Task: estimate the transition-state theory on optB88-vdW//r²SCAN+rVV10 (no better than guessing on published processes) result for the initial uptake of tetrakis(dimethylamido)hafnium with no inhibitor on amorphous MoO3 with 4.1 OH per nm² (a model of molybdenum's native oxide) versus amorphous HfO2 with 6.7 OH per nm² (precursor at 10 Pa) (remark: r2SCAN+rVV10 missed its lab check on sticking probabilities; first steps on ideal surfaces, not a film's selectivity; one patch of a glass that a learned potential made; this approach missed its lab check on selectivity; uptake on oxidised Mo may be too high).
Answer: log10 of the uptake rate on oxidised Mo over that on HfO2 (150 °C) 0.0, log10 of the uptake rate on oxidised Mo over that on HfO2 (250 °C) 0.0 and log10 of the uptake rate on oxidised Mo over that on HfO2 (350 °C) 0.0